* amorphous multicomponent oxide with In, Ga and Zn cations in a mole ratio of 1:3:6, O atom (bonded to 1 In, 1 Ga and 1 Zn; 2.93 Å from the defect) at an O vacancy (charge 0; the missing O was bonded to 2 Ga and 1 Zn; nearest metals Ga at 1.5 Å, Ga at 1.6 Å, Zn at 2.4 Å, Ga at 3.3 Å and Zn at 3.5 Å): r2SCAN (remark: such values missed their lab check; a learned potential made the glass) ¹⁷O quadrupole coupling C_Q (eQV_zz/h) 4.76 MHz, EFG asymmetry parameter η 0.31
* amorphous In-Zn oxide (In:Zn = 1:2), O atom (bonded to 2 In and 2 Zn; 3.79 Å from the defect) at two interstitial H from a split H2 (charge 0; as one H on metal and a hydroxyl; the metals nearest to either H are Zn at 1.6 Å, Zn at 2.4 Å, Zn at 2.4 Å, Zn at 2.5 Å and In at 2.6 Å): r2SCAN (remark: such values missed their lab check; a learned potential made the glass) ¹⁷O quadrupole coupling C_Q (eQV_zz/h) -1.30 MHz, EFG asymmetry parameter η 0.77
* amorphous InGaZnO4 generated with a cooling rate of 270 K/ps, O atom (bonded to 2 In and 1 Ga; 1.76 Å from the defect) at interstitial H (charge +1; as a hydroxyl; nearest metals Zn at 2.3 Å, Zn at 2.5 Å, Ga at 2.7 Å, Ga at 3.0 Å and In at 3.0 Å): HSE06 on r2SCAN geometries (remark: such values missed their lab check; a learned potential made the glass) ¹⁷O quadrupole coupling C_Q (eQV_zz/h) 4.28 MHz
* amorphous multicomponent oxide with In, Ga and Zn cations in a mole ratio of 10:1:1, O atom (bonded to 2 In and 1 Zn; 3.99 Å from the defect) at an O vacancy holding one H (charge -1; as H on metal; the missing O was bonded to 4 In; nearest metals In at 1.7 Å, In at 1.9 Å, In at 2.6 Å, In at 2.6 Å and In at 4.0 Å): r2SCAN (remark: such values missed their lab check; a learned potential made the glass; it may ionize in a larger cell; metals trap two of the electrons, and in HSE06 such forms are almost never as stable as charge +1) ¹⁷O quadrupole coupling C_Q (eQV_zz/h) 2.94 MHz, EFG asymmetry parameter η 0.57
* amorphous multicomponent oxide with In, Ga and Zn cations in a mole ratio of 1:4:1, O atom (bonded to 1 In and 3 Ga; to 3 Ga without the defect; 3.33 Å from the defect) at an O vacancy (charge 0; the missing O was bonded to 1 In, 1 Ga and 2 Zn; nearest metals Zn at 1.7 Å, In at 1.7 Å, Zn at 1.8 Å, Ga at 2.4 Å and Ga at 3.6 Å): r2SCAN (remark: such values missed their lab check; a learned potential made the glass) ¹⁷O quadrupole coupling C_Q (eQV_zz/h) 3.20 MHz, EFG asymmetry parameter η 0.71
* amorphous multicomponent oxide with In, Ga and Zn cations in a mole ratio of 2:3:1, O atom (bonded to 1 In and 2 Ga at 1.83 to 2.11 Å), quenched sample no. 6, free of defects: r2SCAN (remark: such values missed their lab check; a learned potential made the glass) ¹⁷O quadrupole coupling C_Q (eQV_zz/h) 4.96 MHz, EFG asymmetry parameter η 0.51
* amorphous In-Zn mixed oxide with a molar In-to-Zn ratio of 2:1, O atom (bonded to 2 In and 2 Zn at 2.01 to 2.38 Å), quenched sample no. 7, free of defects: r2SCAN (remark: such values missed their lab check; a learned potential made the glass) ¹⁷O quadrupole coupling C_Q (eQV_zz/h) 3.16 MHz, EFG asymmetry parameter η 0.09
* amorphous multicomponent oxide with In, Ga and Zn cations in a mole ratio of 2:1:3, O atom (bonded to 2 In and 2 Zn; 3.94 Å from the defect) at an O vacancy holding two H (charge +2; as one H on metal and a hydroxyl; the missing O was bonded to 4 In; nearest metals In at 2.2 Å, In at 2.2 Å, In at 2.5 Å, Zn at 3.0 Å and In at 3.1 Å): LAK on r2SCAN geometries (remark: such values missed their lab check; a learned potential made the glass; includes a lasting rearrangement of the glass) ¹⁷O quadrupole coupling C_Q (eQV_zz/h) 1.82 MHz
* amorphous multicomponent oxide with In, Ga and Zn cations in a mole ratio of 1:1:2, O atom (bonded to 2 Ga and 1 Zn; 2.84 Å from the defect) at interstitial H (charge +1; as a hydroxyl; nearest metals Zn at 2.5 Å, Zn at 2.5 Å, In at 2.7 Å, In at 2.7 Å and In at 2.7 Å): r2SCAN (remark: such values missed their lab check; a learned potential made the glass; includes a lasting rearrangement of the glass) ¹⁷O quadrupole coupling C_Q (eQV_zz/h) 4.65 MHz, EFG asymmetry parameter η 0.58
* amorphous Ga-Zn oxide (Ga:Zn = 1:1), O atom (bonded to 1 Ga and 2 Zn; 3.60 Å from the defect) at an O vacancy (charge +2; the missing O was bonded to 2 Ga and 1 Zn; nearest metals Ga at 3.0 Å, Zn at 3.0 Å, Ga at 3.0 Å, Ga at 3.0 Å and Ga at 3.7 Å): LAK on r2SCAN geometries (remark: such values missed their lab check; a learned potential made the glass; includes a lasting rearrangement of the glass) ¹⁷O quadrupole coupling C_Q (eQV_zz/h) -5.03 MHz
* amorphous In-Ga mixed oxide with a molar In-to-Ga ratio of 1:5, O atom (bonded to 1 In and 2 Ga; 3.40 Å from the defect) at interstitial H (charge -1; as a hydroxyl; nearest metals Ga at 2.3 Å, Ga at 2.5 Å, Ga at 2.6 Å, Ga at 2.7 Å and Ga at 2.9 Å): LAK on r2SCAN geometries (remark: such values missed their lab check; a learned potential made the glass; metals trap two of the electrons, and in HSE06 such forms are almost never as stable as charge +1; includes a lasting rearrangement of the glass) ¹⁷O quadrupole coupling C_Q (eQV_zz/h) 6.16 MHz
* amorphous In-Ga mixed oxide with a molar In-to-Ga ratio of 1:1, O atom (bonded to 1 In and 2 Ga; 2.96 Å from the defect) at an O vacancy holding one H (charge -1; as H on metal; the missing O was bonded to 3 In and 1 Ga; nearest metals Ga at 1.9 Å, In at 2.4 Å, In at 2.6 Å, In at 2.7 Å and In at 3.1 Å): LAK on r2SCAN geometries (remark: such values missed their lab check; a learned potential made the glass; it may ionize in a larger cell; metals trap two of the electrons, and in HSE06 such forms are almost never as stable as charge +1; includes a lasting rearrangement of the glass) ¹⁷O quadrupole coupling C_Q (eQV_zz/h) 4.37 MHz
* amorphous In-Ga-Zn oxide (In:Ga:Zn = 3:2:1), O atom (bonded to 2 In and 1 Ga; 3.78 Å from the defect) at an O vacancy (charge 0; the missing O was bonded to 2 In, 1 Ga and 1 Zn; nearest metals In at 1.7 Å, Ga at 1.8 Å, Zn at 2.2 Å, In at 2.4 Å and In at 3.4 Å): HSE06 on r2SCAN geometries (remark: such values missed their lab check; a learned potential made the glass) ¹⁷O quadrupole coupling C_Q (eQV_zz/h) 5.13 MHz
* amorphous Ga-Zn mixed oxide with a molar Ga-to-Zn ratio of 5:1, O atom (bonded to 2 Ga and 2 Zn; 2.61 Å from the defect) at an O vacancy holding one H (charge -1; as H on metal; the missing O was bonded to 2 Ga and 2 Zn; nearest metals Zn at 1.6 Å, Ga at 1.8 Å, Ga at 2.1 Å, Zn at 2.2 Å and Ga at 3.2 Å): LAK on r2SCAN geometries (remark: such values missed their lab check; a learned potential made the glass; metals trap two of the electrons) ¹⁷O quadrupole coupling C_Q (eQV_zz/h) 3.56 MHz
* amorphous multicomponent oxide with In, Ga and Zn cations in a mole ratio of 3:1:1, O atom (bonded to 2 In and 2 Zn at 1.89 to 2.19 Å), quenched sample no. 7, free of defects: r2SCAN (remark: such values missed their lab check; a learned potential made the glass) ¹⁷O quadrupole coupling C_Q (eQV_zz/h) -1.59 MHz, EFG asymmetry parameter η 0.48
* amorphous In-Ga oxide (In:Ga = 2:1), O atom (bonded to 2 In and 1 Ga; to 3 In and 1 Ga without the defect; 2.52 Å from the defect) at an O vacancy (charge +2; the missing O was bonded to 3 In; nearest metals In at 2.3 Å, In at 2.6 Å, Ga at 2.9 Å, In at 3.3 Å and Ga at 3.4 Å): r2SCAN (remark: such values missed their lab check; a learned potential made the glass) ¹⁷O quadrupole coupling C_Q (eQV_zz/h) 5.37 MHz, EFG asymmetry parameter η 0.06